Within r2SCAN+rVV10, a Sc(0001)/CaF2(110) stack (remark: this method failed a lab check: a work of adhesion's change between two substrates) is found to have a work of separation (WoS) of 0.970 J/m2, a Wad (capped at 2γ_metal) of 0.970 J/m2 and an angle of contact of 111 °.
the InP/Hg0.3125Cd0.6875S0.9375Se0.0625 heterojunction (substrate: InP(110)) was studied in HSE06 + spin-orbit coupling (remark: this method failed a lab check: barrier for electrons), where its conduction-band edge of Hg0.3125Cd0.6875S0.9375Se0.0625 above that of InP equals -0.532 eV.
Within DFT-r2SCAN, Al1 C2 Nb3 (space group P63/mmc) is found to have a volume of 13 A^3/atom.
Within r2SCAN+rVV10 with HSE06 band edges, hexagonal Hf(0001)/tetragonal Cu2ZnSiTe4(103), fit 3 (remark: this method failed a lab check: a barrier's change between two metals on one substrate) is found to have an n-type barrier height of 0.758 eV and a p-type barrier height of 0.121 eV.
wurtzite cadmium telluride was studied in r2SCAN+rVV10, where its heat of formation equals -0.5 eV atom⁻¹. In experiments on CdTe (F-43m), the formation enthalpy is -0.479 eV/atom (single crystal, 298 K).
Within r2SCAN+rVV10 with HSE06 band edges, orthorhombic W2C(111)/tetragonal Ca2ZnN2(001) (remark: this method failed a lab check: a barrier's change between two metals on one substrate) is found to have an n-type barrier height of 0.664 eV and a p-type barrier height of 0.934 eV.
bilayer TiTaS4 was studied in r2SCAN+rVV10 (remark: this method failed a lab check: work of separation), where its interlayer separation energy equals 0.339 J/m2.
N4 Sc3 Ta1 (space group P63/mmc) was studied in DFT-r2SCAN, where its incompressibility equals 252 GPa.
Within r2SCAN+rVV10 with HSE06 band edges, cubic Ta(100)/tetragonal ZrGeO4(001) (remark: this method failed a lab check: a barrier's change between two metals on one substrate) is found to have an n-type barrier height of 0.658 eV and a p-type barrier height of 5.16 eV.
Within r2SCAN+rVV10, P6/mmm CoSn(0001) on P-4m2 InGaSb2(100) [zincblende (110)] (remark: this method failed a lab check: work of separation) is found to have a work of interfacial separation of 2.20 J/m2.
Within r2SCAN+rVV10, a PtSSe/MoSTe van der Waals heterostructure is found to have an E_bind of 16.1 meV Å⁻², an interfacial distance of 3.74 Å and an interface dipole (ID) of 0.115 eV.
Within r2SCAN, of the electrons alone, at long wavelengths, Cd1 Mg2 O3 (space group P-3m1) is found to have an optical refractive index of 1.943 and a Δn of 0.017.
P-3m1 Sb2Te(0001) on P42/n Nb3Si(100) was studied in r2SCAN+rVV10, where its work of interfacial separation equals 2.18 J/m2, its shortest interfacial contact distance equals 2.71 Å and its ΔΦ (Sb2Te relative to Nb3Si) equals 0.652 eV.
Within r2SCAN+rVV10, P63/mmc Ho(0001) on P42/mnm IrO2(110) is found to have a work of interfacial separation of 6.05 J/m2, a shortest interfacial contact distance of 2.15 Å and a ΔΦ (Ho relative to IrO2) of -2.70 eV.
cubic Ag(100) on a cubic MgIn2S4(100) substrate was studied in r2SCAN+rVV10 (remark: this method failed a lab check: work of separation), where its work of interfacial separation equals 1.07 J/m2.
Within r2SCAN+rVV10 with HSE06 band edges, I4/mmm TiAl3(101) on R-3 Zn2SiO4(11-20) (remark: this method failed a lab check: a barrier's change between two metals on one substrate) is found to have an n-type barrier height of 1.40 eV and a p-type barrier height of 3.45 eV.
cubic GeTe(100) on a monoclinic MgWO4(010) substrate was studied in r2SCAN+rVV10, where its work of interfacial separation equals 0.330 J/m2, its shortest interfacial contact distance equals 3.05 Å and its dipole-induced potential shift at the interface equals -0.0643 eV.
Within r2SCAN+rVV10 with HSE06 band edges, the cubic InAs(110)/tetragonal HfSiO4(100) interface is found to have a valence-band edge of InAs above that of HfSiO4 of 3.94 eV and a conduction-band edge of InAs above that of HfSiO4 of -3.06 eV.
cubic Ni3Ge(110)/orthorhombic SrZrO3(001) was studied in r2SCAN+rVV10 with HSE06 band edges (remark: this method failed a lab check: a barrier's change between two metals on one substrate), where its n-type barrier height equals 1.50 eV and its p-type barrier height equals 3.80 eV.
Within HSE06 + spin-orbit coupling, In0.4375Al0.5625As0.375Sb0.625/AlSb on GaSb(001) is found to have a conduction-band edge of AlSb above that of In0.4375Al0.5625As0.375Sb0.625 of 0.342 eV, a valence-band edge of In0.4375Al0.5625As0.375Sb0.625 above that of AlSb of 0.0229 eV, a calculated energy gap of In0.4375Al0.5625As0.375Sb0.625 of 1.09 eV and a calculated energy gap of AlSb of 1.46 eV.
the Cd0.8125Zn0.1875Se/Zn0.3125Cd0.25Mg0.4375S0.625Se0.375 heterojunction (substrate: InP(001)) was studied in HSE06 + spin-orbit coupling, where its conduction-band edge of Zn0.3125Cd0.25Mg0.4375S0.625Se0.375 above that of Cd0.8125Zn0.1875Se equals 0.724 eV, its valence-band edge of Cd0.8125Zn0.1875Se above that of Zn0.3125Cd0.25Mg0.4375S0.625Se0.375 equals 0.622 eV, its calculated energy gap of Cd0.8125Zn0.1875Se equals 1.46 eV and its calculated energy gap of Zn0.3125Cd0.25Mg0.4375S0.625Se0.375 equals 2.80 eV.
CdNi on amorphous HfSiO4 was studied in DFT-r2SCAN (remark: a learned potential made the glass; this method failed a lab check: effective work function on HfO₂), where its effective work function equals 4.00 eV.
Within r2SCAN+rVV10, cubic Al(100) on an orthorhombic Ag2SiO3(001) substrate (remark: this method failed a lab check: work of separation) is found to have a work of interfacial separation of 2.44 J/m2.
Within r2SCAN+rVV10, cubic Pt(110) on a monoclinic Ca3WO6(010) substrate (remark: this method failed a lab check: work of separation) is found to have a work of interfacial separation of 1.73 J/m2.
Within a dielectric-dependent hybrid + spin-orbit coupling, the PbSn0.5Zr0.5O3/YScO3 heterojunction (substrate: KTaO3(001)) (remark: this method failed a lab check: barrier for electrons) is found to have a conduction-band edge of YScO3 above that of PbSn0.5Zr0.5O3 of 2.92 eV.
the amorphous Si0.1Zr0.9O2/GaN heterojunction was studied in r2SCAN with hybrid band edges (remark: a learned potential made the glass), where its valence-band edge of GaN above that of Si0.1Zr0.9O2 equals 1.16 eV.
Pm-3m TmMg(110) on P-3m1 Ge2Sb2Te5(0001) was studied in r2SCAN+rVV10 with HSE06 band edges (remark: this method failed a lab check: a barrier's change between two metals on one substrate; 4f levels left out), where its n-type barrier height equals -0.00976 eV and its p-type barrier height equals 0.343 eV.
Within a dielectric-dependent hybrid + spin-orbit coupling, the BaHf0.75Zr0.25O3/La0.5Bi0.5Ga0.25Lu0.75O3 heterojunction (substrate: BaHf0.75Zr0.25O3(001)) is found to have a valence-band edge of BaHf0.75Zr0.25O3 above that of La0.5Bi0.5Ga0.25Lu0.75O3 of -0.781 eV, a calculated energy gap of BaHf0.75Zr0.25O3 of 5.51 eV and a calculated energy gap of La0.5Bi0.5Ga0.25Lu0.75O3 of 4.21 eV.
cubic Al(100) on a cubic CoO(100) substrate was studied in r2SCAN+rVV10, where its shortest interfacial contact distance equals 1.82 Å and its dipole-induced potential shift at the interface equals 0.553 eV.
Within r2SCAN+rVV10 with HSE06 band edges, the cubic PbS(100)/orthorhombic BiInO3(110) interface is found to have a valence-band edge of PbS above that of BiInO3 of 2.24 eV and a conduction-band edge of PbS above that of BiInO3 of -1.16 eV.
R-3m RbHoS2(11-20) on Fd-3m Si(111), fit 2 was studied in r2SCAN+rVV10 with HSE06 band edges (remark: 4f levels left out), where its valence-band edge of RbHoS2 above that of Si equals -2.07 eV and its conduction-band edge of RbHoS2 above that of Si equals -0.0319 eV.
Within r2SCAN with HSE06 band edges, Ti5Ge3 on top of GaAs(001) (remark: this method failed a lab check: a barrier's change between two contacts on one III–V crystal; this method failed a lab check: a barrier's change between two nitrides or other such compounds on Si or Ge) is found to have an n-type barrier height of 0.704 eV and a p-type barrier height of 0.521 eV.